| formula | space group | functional | result |
|---|---|---|---|
| BaCa₂PdSr | P4/mmm, #123 | r²SCAN | permittivity at 633 nm (ε1) -4.5; permittivity at 633 nm (ε2) 7.9 |
| As₂Ni₉Zn | I4/mmm, #139 | r²SCAN | electrons per atom (filled shells, Ni 3d) 8.9; band centre from the Fermi level (filled shells, Ni 3d) -2.03 eV; electrons per atom (filled shells, Zn 3d) 10; band centre from the Fermi level (filled shells, Zn 3d) -7.40 eV; electrons per atom (filled shells, As 4s) 1.7; band centre from the Fermi level (filled shells, As 4s) -12.78 eV |
| MgPdSn₂ | Cmcm, #63 | r²SCAN | unscreened plasma energy of free electrons 5.32 eV; least unscreened plasma energy over polarisations 5.21 eV; lowest plasmon 13.76 eV; plasmonic quality −ε1/ε2 at 633 nm 0.36; sunlight absorbed by an opaque piece 33 %; daylight through a 10 nm film 19 % |
| V14WMo | Cmmm | r²SCAN | volume 13.7 Å³/atom |
| As₂CuLa₂O₂Zn | P4̄m2, #115 | r²SCAN | interband ε2 (3 eV) 4.1; interband ε2 (5 eV) 7.1 |
| GeTe | P3m1, #156 | r2SCAN+rVV10 | interband ε2 (3 eV) 17; interband ε2 (5 eV) 11 |
| HgS₂Zn | Pmn2₁, #31 | r²SCAN | field gradient Vzz (Zn) -0.99 ×10²¹ V/m²; field gradient's asymmetry (Zn) 0.59; quadrupole coupling size (Zn) 2.91 MHz; highest NQR line (Zn) 0.822 MHz |
| Ta4InC3 | P63/mmc | r²SCAN | volume 13.3 Å³/atom |
| La3Rh2Au4 | C2/m | r²SCAN | states at the Fermi level 0.47 per eV per atom |
| Mg₃Ni₂Sn | Fd3̄m, #227 | r²SCAN | reflectance (450 nm) 62 %; reflectance (550 nm) 63 %; reflectance (633 nm) 66 %; reflectance (650 nm) 68 % |
| Sb₂Ti₈W | Immm, #71 | r²SCAN | calculated band gap with spin-orbit coupling 0.00 eV |
| CaMg₁₄NiO₁₆ | P4/mmm, #123 | r2SCAN+U | electron density of states mass 17 m_e; effective density of conduction states at 300 K 1.8e+21 per cm³; distance to the next conduction band of its spin 0.10 eV; hole mass 9.5 m_e; hole density of states mass 6.3 m_e; effective density of valence states at 300 K 4e+20 per cm³ |
| MgRhTeO6 | P-31c | r²SCAN | shear modulus 68.7 GPa; Young's modulus 177 GPa; Poisson ratio 0.28; density 5.80 g/cm³; hydrostatic bulk modulus 126 GPa; universal anisotropy index 0.43 |
| Ga₂LaNi₂Sc | P3̄m1, #164 | r²SCAN | plasma frequency 3.43 eV; rms Fermi velocity 3.16 ×10⁵ m/s; resistivity times mean free path 15.2 ×10⁻¹⁶ Ω m²; lowest plasma frequency 2.87 eV; highest plasma frequency 3.68 eV; resistivity times mean free path along best axis 14.4 ×10⁻¹⁶ Ω m² |
| Nb₅Pd₄Pt | P4/mmm, #123 | r²SCAN | width of hyperbolic range 0.00 eV; mean interband ε2 from 800 to 2500 nm 43 |
| U2N2Se | P-3m1 | r²SCAN | permittivity at 633 nm (ε1) 5.4; permittivity at 633 nm (ε2) 6.7 |
| Cu₄In₂ScTi | P4/mmm, #123 | r²SCAN | elastic constant (C11) 218 GPa; elastic constant (C12) 40.3 GPa; elastic constant (C13) 102 GPa; elastic constant (C33) 158 GPa; elastic constant (C44) 87.4 GPa; elastic constant (C66) 27.3 GPa |
| AlC₂CuTi₄ | P6̄m2, #187 | r²SCAN | interband ε2 (0.5 eV) 51; interband ε2 (0.75 eV) 39; interband ε2 (1 eV) 31; interband ε2 (1.25 eV) 24; interband ε2 (1.5 eV) 18; interband ε2 (2 eV) 13 |
| Cl₆CuLuRb₂ | Fm3̄m, #225 | HSE06 | calculated band gap 4.49 eV |
| As₄Ca₂NiPd₃ | P4̄m2, #115 | r²SCAN | interband ε2 (3 eV) 7.2; interband ε2 (5 eV) 7.3 |
| AgZnZr | C2/m, #12 | r²SCAN | field gradient Vzz (Zr) -5.22 ×10²¹ V/m²; field gradient's asymmetry (Zr) 0.74; quadrupole coupling size (Zr) 22.2 MHz; highest NQR line (Zr) 6.14 MHz; field gradient Vzz (Ag) 5.44 ×10²¹ V/m²; field gradient's asymmetry (Ag) 0.79 |
| CuHfRhZr | F4̄3m, #216 | r²SCAN | mean Bader basin volume (Hf) 14.5 Å³; mean Bader basin volume (Zr) 14.1 Å³; mean Bader basin volume (Rh) 23.6 Å³; mean Bader basin volume (Cu) 17.0 Å³ |
| C₅H₅ClCuN₂O₃ | C2/c, #15 | r2SCAN+rVV10 | elastic constant (C11) 20.1 GPa; elastic constant (C12) 13.9 GPa; elastic constant (C13) 18.1 GPa; elastic constant (C22) 24.4 GPa; elastic constant (C23) 12.3 GPa; elastic constant (C33) 148 GPa |
| AgAl₆Ga₅ | C2/m, #12 | r²SCAN | elastic constant (C46) 3.9 GPa |